First-principles data

When Cl on S's site near the interface of amorphous HfO2 on monolayer MoS2 (z = 1.3 Å into the MoS2 monolayer, with z = 0 at interface 1) is calculated with HISS (remark: one site in one model; shallow levels aren't counted; includes a wider rearrangement of the stack; a broken-symmetry spin state; its depth differs with its charge), the ground-state charge for an electron chemical potential at the VBM of monolayer MoS2 is 1 e and the stable charge state with the Fermi level at the conduction band minimum of monolayer MoS2 is -3 e.
We ran HISS on an O vacancy near the interface between amorphous SiO2 and monolayer MoS2, SiO2 on top (2.7 Å from interface 1 in a-SiO2, coordinated by 2 Si) (remark: one site in one model; shallow levels aren't counted) and found that its ground-state charge for an electron chemical potential at the VBM of monolayer MoS2 is 2 e and its stable charge state with the Fermi level at the conduction band minimum of monolayer MoS2 is 0.00 e.